- 2H-MoSe₂ (P6₃/mmc), interstitial Au: DD-RSH-CAM (remark: a lower state may be missing; a charge may not be stable; this method missed its lab check on levels) E_ZPL (hole capture, initial charge 0) 1.04 eV, E_rel (h⁺ capture at q = 0) 0.15 eV, peak photon energy emitted if hole capture by the 0 charge state is radiative 0.89 eV, free-to-bound emission linewidth at room temperature (hole capture in charge state 0) 0.21 eV
- ordered Mg₀.₇₅Cd₀.₂₅Te (P-43m), Au-on-Cd substitution, alloy with an ordered atomic arrangement: HSE06 E_ZPL (electron capture, initial charge 0) 1.97 eV, E_rel (e⁻ capture at q = 0) 0.26 eV, mean phonon energy Eph for capture of an electron by the 0 charge state 23 meV, lower-bound estimate of the Huang–Rhys parameter S for electron trapping in charge state 0 11.5, classical ΔEb for nonradiative electron capture at charge 0 2.76 eV, emission peak energy for radiative electron capture in charge state 0 1.71 eV
- ordered Mg₀.₁₂₅Zn₀.₈₇₅Se (F-43m), Bi-on-Zn substitution, ordered alloy, Wyckoff position 4b, coordinated by 4 Se at an average distance of 2.47 Å: r2SCAN with HSE06 band edges + a polaron self-interaction correction E_ZPL (hole capture, initial charge 0) 1.98 eV, E_rel (h⁺ capture at q = 0) 0.61 eV, average vibrational quantum for hole capture by a center of charge 0 14 meV, lower bound on the HR factor for hole capture at charge 0 44.5, ΔEb (classical, nonradiative hole capture, q = 0) 0.77 eV, free-to-bound emission linewidth at room temperature (hole capture in charge state 0) 0.42 eV
- 3R-MoS2 (R3m), Bi on Mo's site: DD-RSH-CAM (remark: a charge may not be stable; this method missed its lab check on levels) E_ZPL (hole capture, initial charge -2) 1.10 eV, E_rel (h⁺ capture at q = -2) 0.07 eV, peak photon energy emitted if hole capture by the -2 charge state is radiative 1.04 eV, free-to-bound emission linewidth at room temperature (hole capture in charge state -2) 0.14 eV
- tetragonal rutile SnO₂, Pt-on-Sn substitution: r2SCAN with HSE06 band edges E_ZPL (electron capture, initial charge +1) 1.63 eV, E_rel (e⁻ capture at q = +1) 0.58 eV, mean phonon energy Eph for capture of an electron by the +1 charge state 80 meV, lower-bound estimate of the Huang–Rhys parameter S for electron trapping in charge state +1 7.3, classical ΔEb for nonradiative electron capture at charge +1 0.47 eV, emission linewidth at room temperature for electron capture by the +1 charge state 0.53 eV
- GaAl3P4 (P-43m), As on Ga's site, an ordered alloy: DD-RSH-CAM E_ZPL (electron capture, initial charge +2) 1.42 eV, E_rel (e⁻ capture at q = +2) 0.22 eV, mean phonon energy Eph for capture of an electron by the +2 charge state 43 meV, lower-bound estimate of the Huang–Rhys parameter S for electron trapping in charge state +2 5.2, classical ΔEb for nonradiative electron capture at charge +2 1.60 eV, emission peak energy for radiative electron capture in charge state +2 1.20 eV
- C-type Sc₂O₃, Co-on-Sc substitution, Wyckoff 8a site, 6-fold coordinated by O, mean neighbour distance 2.12 Å: HSE06 (remark: this method missed its lab check on levels) E_ZPL (electron capture, initial charge 0) 3.57 eV, E_rel (e⁻ capture at q = 0) 0.95 eV, mean phonon energy Eph for capture of an electron by the 0 charge state 70 meV, lower-bound estimate of the Huang–Rhys parameter S for electron trapping in charge state 0 13.5, classical ΔEb for nonradiative electron capture at charge 0 1.80 eV, emission peak energy for radiative electron capture in charge state 0 2.62 eV
- ceria (CeO2) (Fm-3m), Re on Ce's site: HSE06 E_ZPL (hole capture, initial charge +2) 2.47 eV, E_rel (h⁺ capture at q = +2) 0.86 eV, average vibrational quantum for hole capture by a center of charge +2 78 meV, ΔEb (classical, nonradiative hole capture, q = +2) 0.74 eV, peak photon energy emitted if hole capture by the +2 charge state is radiative 1.60 eV, free-to-bound emission linewidth at room temperature (hole capture in charge state +2) 0.64 eV
- BN (F-43m), Sc-on-B substitution: r2SCAN with HSE06 band edges + a polaron self-interaction correction E_ZPL (electron capture, initial charge +1) 5.62 eV, E_rel (e⁻ capture at q = +1) 0.61 eV, mean phonon energy Eph for capture of an electron by the +1 charge state 124 meV, lower-bound estimate of the Huang–Rhys parameter S for electron trapping in charge state +1 4.9, classical ΔEb for nonradiative electron capture at charge +1 10.34 eV, emission linewidth at room temperature for electron capture by the +1 charge state 0.65 eV
- α-quartz GeO₂, Pt-on-Ge substitution: HSE06 E_ZPL (hole capture, initial charge -1) 3.44 eV, E_rel (h⁺ capture at q = -1) 1.00 eV, average vibrational quantum for hole capture by a center of charge -1 68 meV, lower bound on the HR factor for hole capture at charge -1 14.7, ΔEb (classical, nonradiative hole capture, q = -1) 1.50 eV, peak photon energy emitted if hole capture by the -1 charge state is radiative 2.45 eV
- CaF₂ (Fm-3m), Se-on-F substitution: r2SCAN with HSE06 band edges (remark: this method missed its lab check on levels) E_ZPL (hole capture, initial charge -1) 5.11 eV, E_rel (h⁺ capture at q = -1) 1.29 eV, average vibrational quantum for hole capture by a center of charge -1 46 meV, lower bound on the HR factor for hole capture at charge -1 28.0, ΔEb (classical, nonradiative hole capture, q = -1) 2.83 eV, free-to-bound emission linewidth at room temperature (hole capture in charge state -1) 0.68 eV
- orthorhombic Sb₂Se₃ (Pnma), Sn-on-Se substitution, 4c site, 3-fold coordinated by antimony, average site–Sb distance 2.87 Å: r2SCAN+rVV10 with HSE06 band edges E_ZPL (hole capture, initial charge +3) 0.81 eV, E_rel (h⁺ capture at q = +3) 0.42 eV, average vibrational quantum for hole capture by a center of charge +3 14 meV, lower bound on the HR factor for hole capture at charge +3 31.1, ΔEb (classical, nonradiative hole capture, q = +3) 0.09 eV, free-to-bound emission linewidth at room temperature (hole capture in charge state +3) 0.35 eV
- ordered AlSb₀.₁₂₅As₀.₈₇₅ (F-43m), B-on-Sb substitution, alloy with an ordered atomic arrangement: r2SCAN with HSE06 band edges E_ZPL (electron capture, initial charge -1) 0.93 eV
- orthorhombic ZrPbO₃, vanadium-on-Pb substitution, at the 4h position with 8 O nearest neighbours, average bond length 2.73 Å: r2SCAN with HSE06 band edges (remark: this method missed its lab check on levels) E_ZPL (hole capture, initial charge +1) 2.03 eV, E_rel (h⁺ capture at q = +1) 1.20 eV, average vibrational quantum for hole capture by a center of charge +1 62 meV, lower bound on the HR factor for hole capture at charge +1 19.4, ΔEb (classical, nonradiative hole capture, q = +1) 0.14 eV, free-to-bound emission linewidth at room temperature (hole capture in charge state +1) 0.70 eV
- zinc-blende CdTe (F-43m), Ge on Te's site: r2SCAN+rVV10 with HSE06 band edges (remark: may be too deep) E_ZPL (electron capture, initial charge +2) 1.18 eV
- ZrSiO₄ (I4₁/amd), Sr-on-Zr substitution: r2SCAN with HSE06 band edges + a polaron self-interaction correction (remark: a charge may not be stable) E_ZPL (electron capture, initial charge -1) 5.15 eV, E_rel (e⁻ capture at q = -1) 1.15 eV, mean phonon energy Eph for capture of an electron by the -1 charge state 77 meV, lower-bound estimate of the Huang–Rhys parameter S for electron trapping in charge state -1 15.0, classical ΔEb for nonradiative electron capture at charge -1 3.47 eV, emission linewidth at room temperature for electron capture by the -1 charge state 0.74 eV
- wurtzite CdS, Pb-on-Cd substitution: DD-RSH-CAM E_ZPL (electron capture, initial charge +1) 1.53 eV, E_rel (e⁻ capture at q = +1) 0.48 eV, mean phonon energy Eph for capture of an electron by the +1 charge state 34 meV, lower-bound estimate of the Huang–Rhys parameter S for electron trapping in charge state +1 14.0, classical ΔEb for nonradiative electron capture at charge +1 0.56 eV, emission peak energy for radiative electron capture in charge state +1 1.04 eV
- In4AsP3 (P-43m), interstitial Pt, an ordered alloy: DD-RSH-CAM (remark: a lower state may be missing; this method missed its lab check on levels) E_ZPL (electron capture, initial charge +1) 0.85 eV, E_rel (e⁻ capture at q = +1) 0.20 eV, mean phonon energy Eph for capture of an electron by the +1 charge state 27 meV, lower-bound estimate of the Huang–Rhys parameter S for electron trapping in charge state +1 7.5, classical ΔEb for nonradiative electron capture at charge +1 0.52 eV, emission peak energy for radiative electron capture in charge state +1 0.65 eV
- cubic perovskite TiSrO₃, Mn-on-Sr substitution: r2SCAN with HSE06 band edges (remark: this method missed its lab check on levels) E_ZPL (electron capture, initial charge +2) 1.91 eV, E_rel (e⁻ capture at q = +2) 1.26 eV, mean phonon energy Eph for capture of an electron by the +2 charge state 75 meV, lower-bound estimate of the Huang–Rhys parameter S for electron trapping in charge state +2 16.7, classical ΔEb for nonradiative electron capture at charge +2 0.08 eV
- ordered In₀.₂₅Al₀.₇₅As (P-43m), interstitial Zn, alloy with an ordered atomic arrangement: r2SCAN with HSE06 band edges (remark: a lower state may be missing) E_ZPL (hole capture, initial charge 0) 1.19 eV, E_rel (h⁺ capture at q = 0) 0.20 eV, free-to-bound emission linewidth at room temperature (hole capture in charge state 0) 0.25 eV
- Al4Sb3As (P-43m), Ta on Al's site, an ordered alloy: DD-RSH-CAM E_ZPL (electron capture, initial charge +1) 1.03 eV, E_rel (e⁻ capture at q = +1) 0.08 eV, emission peak energy for radiative electron capture in charge state +1 0.95 eV, emission linewidth at room temperature for electron capture by the +1 charge state 0.16 eV
- ordered Ga₀.₅Al₀.₅Sb (P-4m2), Fe-on-Al substitution, alloy with an ordered atomic arrangement: r2SCAN+rVV10 with HSE06 band edges (remark: this method missed its lab check on levels) E_ZPL (electron capture, initial charge 0) 0.58 eV, E_rel (e⁻ capture at q = 0) 0.07 eV, emission linewidth at room temperature for electron capture by the 0 charge state 0.14 eV
- Si₂CN₄ (Aea2), Be-on-C substitution: DD-RSH-CAM E_ZPL (electron capture, initial charge 0) 4.10 eV, E_rel (e⁻ capture at q = 0) 0.90 eV, mean phonon energy Eph for capture of an electron by the 0 charge state 80 meV, lower-bound estimate of the Huang–Rhys parameter S for electron trapping in charge state 0 11.2, classical ΔEb for nonradiative electron capture at charge 0 2.84 eV, emission peak energy for radiative electron capture in charge state 0 3.20 eV
- ordered Mg₀.₅Zn₀.₅Se (P-4m2), Mo-on-Zn substitution, alloy with an ordered atomic arrangement: DD-RSH-CAM E_ZPL (hole capture, initial charge 0) 1.95 eV, E_rel (h⁺ capture at q = 0) 0.46 eV, average vibrational quantum for hole capture by a center of charge 0 26 meV, lower bound on the HR factor for hole capture at charge 0 17.4, ΔEb (classical, nonradiative hole capture, q = 0) 1.22 eV, peak photon energy emitted if hole capture by the 0 charge state is radiative 1.49 eV